First-principles data

A N-for-S substitution in 2H-tungsten disulfide [P6₃/mmc, no. 194] (2H polytype, at the measured lattice, charge -1, atom: W with 1 N at 2.03 Å and 5 S at 2.41 to 2.42 Å, 2.0 Å from the defect) was studied in PBEsol ΔSCF on r2SCAN geometries (remark: such values missed their lab check, which had only other elements), where its E_B(W 4f) − E_B(W 4f, perfect crystal) equals -0.43 eV. H in an interstitial position adjacent to H in an interstitial position in 2H-tungsten diselenide (2H polytype, at the measured lattice, charge 0, atom: W with 6 Se at 2.50 to 2.53 Å, 4.9 Å from the defect) was studied in PBEsol ΔSCF on r2SCAN geometries (remark: such values missed their lab check, which had only other elements), where its E_B(W 4f) − E_B(W 4f, perfect crystal) equals -0.03 eV.